compound, symmetry, case, theory, remark, result
MgPb3, #221, in the unit cell of MgIn3, r²SCAN, doubtful, mean Fermi speed 8.307 10⁵ m/s
Mg2CdPb, #216, -, revPBE, doubtful, mean Fermi speed 8.555 10⁵ m/s
Cr2CoTl, Fm-3m, -, GGA-PBE, -, mean Fermi speed 2.015 10⁵ m/s; spin polarization near EF 53.65 %; largest atomic spin magnetic moment 3.073 μB
HfN, P63/mmc, -0.5% biaxial strain in the (0001) plane, r²SCAN, doubtful, mean Fermi speed 4.981 10⁵ m/s
Li2InSb, #123, "biaxial ε∥ = +1.6%, (001) plane", DFT-LDA, doubtful, mean Fermi speed 9.505 10⁵ m/s
LuAu2, #139, -, WC, doubtful, mean Fermi speed 7.236 10⁵ m/s
IrRhCo2, P3m1, -, vdW-DF-cx, -, mean Fermi speed 3.506 10⁵ m/s; spin polarization near EF 3.88 %; largest atomic spin magnetic moment 1.639 μB
TaN, P63mc, -, LAK, doubtful, mean Fermi speed 2.600 10⁵ m/s